Computed values

Crystal; Space group; Method; net magnetic moment μ [μB per atom]
NaHfTi2Ta4Bi2; P4/mmm, #123; r2SCAN meta-GGA; 0.00
Ga4AlN5; P-4m2, #115; r2SCAN meta-GGA; 0.00
CsFeGe2O6; I41/a, #88; r2SCAN+U; 0.00
Tl4Sn3O12; P-1, #2; r2SCAN meta-GGA; 0.00
LiMg3NiO5; Cm, #8; r2SCAN+U; 0.00
PbGa7O9F7; P2, #3; r2SCAN+rVV10; 0.00
Mn5Fe3As4; P-42m, #111; r2SCAN meta-GGA; 0.00
NaGaS2; C2/c; r2SCAN+rVV10; 0.00
TiSi2O6; Cc, #9; r2SCAN meta-GGA; 0.00
Re2O5F; P4/mmm; r2SCAN meta-GGA; 0.00
NaMgSbO4; I-42d, #122; r2SCAN meta-GGA; 0.00
Ba16Ag15Sb15PH; Cm; HSEsol; 0.00